DFT results

Within PBEsol, ordered Cd0.6Hg0.4Se0.4Te0.6 (space group R3m, No. 160) is found to have a stiffness matrix element C33 of 71.45 GPa, a stiffness matrix element C44 of 12.01 GPa and a Poisson's ratio from the Hill-averaged bulk and shear moduli of 0.360.
Within PBEsol, the (001) B20 rhenium monosilicide surface (7.1 Å film) is found to have an average nearest-neighbour interatomic distance of 2.438 angstrom, a film thickness (nucleus to nucleus) of 5.745 angstrom and a shortest interatomic distance of 2.403 angstrom.
Within PBEsol, C substituting for N (site 1 of 3) in ordered Sc0.6In0.4N (space group C2/m, No. 12) (10% C) is found to have a lattice parameter a of 10.58 angstrom, a cell length b of 3.239 angstrom, a unit cell dimension c of 7.889 angstrom, an average distance from the dopant site to its 6 nearest neighbors of 2.279 angstrom and an atomic volume change ΔΩ/Ω0 of 1.155 %.
Co substituting for Fe (6-fold site) in BaFe2HfO6 (space group R3, No. 146) (1 in 6) was studied in PBE, where its lattice parameter a equals 5.479 angstrom, its unit cell dimension c equals 14.56 angstrom, its average distance from the dopant site to its 6 nearest neighbors equals 2.102 angstrom and its atomic volume change ΔΩ/Ω0 equals -0.524 %.
Cs3Bi2AsF18 (space group P-3, No. 147) was studied in PET-MAD-S 1.6 (machine-learned potential), where its ΔHf equals -2.51 eV atom⁻¹.
the (11-20) delafossite LaCuO2 surface (space group R-3m, No. 166) (9.6 Å film) was studied in r2SCAN, where its calculated band gap Eg equals 2.14 eV.
Within PBE+D4, a 2D sheet of AlCl3 (aluminium chloride) (space group C2/m, No. 12) (1 layer) (remark: doubtful: it includes the strain energy of another functional's geometry) is found to have a ΔHf of -1.65 eV atom⁻¹.
the (11-20) Sn3CGe2 surface (space group P3m1, No. 156) (4.1 Å film) was studied in PBE (remark: doubtful: it includes the strain energy of another functional's geometry), where its surface energy equals 0.43 J/m².
Within r2SCAN, the (010) surface of marcasite-type FeSe2 (space group Pnnm) (17.4 Å film) (remark: doubtful) is found to have an average nearest-neighbour interatomic distance of 2.339 angstrom, a film thickness (nucleus to nucleus) of 15.95 angstrom and a shortest interatomic distance of 2.253 angstrom.
Within PBE, a film, in (001) orientation, of NbB (niobium monoboride) (about 8 Å thick, with V for the outermost Nb) is found to have an average nearest-neighbour interatomic distance of 2.033 angstrom, a vertical height h between the lowest and highest atoms of 6.059 angstrom and a distance from a substituted site to the nearest host atom in the film of 2.224 angstrom.
Within r2SCAN, HfZr2CN2 (space group P-3m1) is found to have a density of states within about 0.2 eV of the Fermi energy of 0.266 states/eV per atom.
the (110) ordered Zr0.5Ti0.5O2 surface (space group C2/m, No. 12) (10.9 Å film) was studied in SevenNet-0+D3(BJ) (machine-learned potential), where its surface energy equals 0.82 J/m².